formula; space group; functional; result
triclinic ordered K₁.₇₅Li₀.₂₅Pb₂O₃; P1; DD-r²SCANH with spin-orbit coupling; calculated band gap 2.57 eV
NbNi6Si; Pm-3m; r2SCAN; "density 8.73 g/cm³; energy above competing phases 56 meV/atom; cohesive energy 5.18 eV/atom; states at Fermi level 0.50 per eV per atom"